DFT results

Formula & Case & Functional & La–N(amine) distance [angstrom] & La–OH bond length [angstrom] & Shortest La–Ow bond distance [angstrom] & Greatest lanthanum–oxygen bond length to an aqua ligand [angstrom] \\
\hline
dication [La(NH2OH)(OH)(H2O)6]²⁺ in water & square antiprismatic, singlet, ligand bound by 1 amine N, protonated at O on N; ligand, in any protonation state: hydroxylamine & B3LYP-D4/C-PCM with no outer waters & 2.784 & 2.410 & 2.647 & 2.660 \\